First-principles data

- H segregant at the Σ3 (111)[11̄0] STGB in bcc Ta, solute coverage of one atom per 0.76 nm²: r2SCAN (remark: this method missed its lab check) segregation energy from an interstitial site in bulk Ta (negative if bound) (most stable site) -0.06 eV